Calculated properties

| crystal | space group | theory | real permittivity ε′ at 633 nm | ε2 at 633 nm |
|---|---|---|---|---|
| TiPd14Cu | #123 | r²SCAN | -14 | 23 |
| Ti3Ni5P4 | #6 | r²SCAN | 6.6 | 20 |
| BaCu2As4 | Fddd | r²SCAN | 8.8 | 14 |
| LaMgMnGe2 | #119 | r²SCAN | 5.7 | 19 |
| Ti3AlC4 | #221 | r²SCAN | 1.3 | 16 |
| AgIn12Bi3 | #123 | r²SCAN | -32 | 22 |
| Sc4MgPd3 | #123 | r²SCAN | -2.4 | 7.4 |
| CaAu2Ge2 | I4/mmm | r²SCAN | -5.2 | 6.2 |
| V2CoB2 | #127 | r²SCAN | 4.0 | 26 |
| LaIrCuIn5 | #44 | r²SCAN | -4.1 | 24 |
| Mg2RuIn | #71 | r²SCAN | 4.3 | 11 |
| CaRh3GaGe | P-6m2 | r²SCAN | -5.3 | 16 |
| IrAuZn2 | P4/mmm | r²SCAN | 2.4 | 19 |
| TiSnSe3 | P21/m | r2SCAN+rVV10 | 6.3 | 7.2 |
| CuIn5 | I4/mcm | r²SCAN | -38 | 22 |
| La2MgRh4Ge3 | P-4m2 | r²SCAN | 3.8 | 17 |